Q³ α-cristobalite SiO2(101) surface (4.9 SiOH nm⁻²), loss peak (mostly the antisymmetric deformation of CH3 bonded to Si) in the infrared difference spectrum (after less before, reacting groups only, field normal to the surface, 20 cm-1 line width) of the step O-SiMe3* + BCl3 → O-BCl2* + SiMe3Cl (earlier: SiMe3(NMe2) binds at O-H and loses NMe2 as HNMe2), slab model with a cell area of 1.6 nm² by r2SCAN+rVV10 (remark: such values missed their lab check in r2SCAN+rVV10; the product may have lower forms) → ω_harm 1464 cm-1